## AsP3 (Cm), electrons
r2SCAN + SOC results
remark: The undoped crystal's own electrons and holes change the coefficient by 10 μV/K or more up to 10¹⁸ per cm³ at 300 K, up to 10²⁰ at 600 K and up to 10²⁰ at 900 K, and the second set's often at heavier doping and lower temperature too. Those values hang on the gap, and on giving electrons and holes the same relaxation time. r2SCAN usually makes a gap too narrow. HSE06 gives these bands a gap of 0.55 eV
thermoelectric power at 900 K and a carrier density of 1e+18 cm⁻³: -108 μV K⁻¹
thermoelectric power at 900 K and a carrier density of 1e+19 cm⁻³: -125 μV K⁻¹
thermoelectric power at 900 K and a carrier density of 1e+20 cm⁻³: -206 μV K⁻¹
thermoelectric power at 900 K and a carrier density of 1e+21 cm⁻³: -114 μV K⁻¹

## SrYSi4N7 (No. 186)
r2SCAN results
remark: has imaginary modes; without LO-TO splitting
highest-frequency Γ mode without LO–TO splitting: 1064 1/cm